methylated amorphous SiO2 with 2.8 Si-CH3/nm² and 1.4 OH/nm² (model of SiOCH), reaction OH* + BuCCH → C6H9* + H2O (BuCCH = 1-hexyne), 1.45 nm² surface unit cell by r2SCAN+rVV10 (remark: one patch of a glass that a learned potential made; the slab may have a lower form) => Bader charge of the reacting Si atom at the transition state 3.32 e, Bader charge of the reacting O atom at the transition state -1.32 e, Bader charge of the reacting C atom at the transition state -0.23 e, Bader charge of the reacting H atom at the transition state 0.44 e